First-principles data

Task: estimate the r2SCAN+rVV10 result for wurtzite-type Al0.67Sc0.33N with yttrium substituted on 8.33% of the cation sites ((0001) layer under equibiaxial strain of -3%, one Al28Sc16Y4N48 special quasi-random cell, domain-wall-free polarity inversion through the h-BN-like layered structure).
Answer: spontaneous polarization Ps (half the switched charge along c) 120.8 μC cm⁻², mean distance moved by the anions relative to the cations 1.214 Å and path-averaged effective charge of an anion -2.92 e

Task: estimate the r2SCAN+rVV10 result for monoclinic P21/c Hf0.5Zr0.5O2 with 12.5% of the cation sites substituted by Nb and 3.12% left vacant for charge compensation (relaxed lattice parameters and positions (zero stress), one Zr14Hf13Nb4O64 SQS, no configurational averaging).
Answer: ⟨Z*⟩ of Nb 5.99 e, ⟨Z*⟩ of Hf 5.25 e, ⟨Z*⟩ of Zr 5.31 e and ⟨Z*⟩ of O -2.60 e